InAl3P4 in P-43m, Pd on In's site, an ordered alloy
functional: r²SCAN
r_min(Pd–P), charge state q = +2: 2.36 angstrom
off-center displacement of Pd (charge state +2): 0.05 angstrom
r_min(Pd–P), charge state q = -2: 2.38 angstrom
off-center displacement of Pd (charge state -2): 0.01 angstrom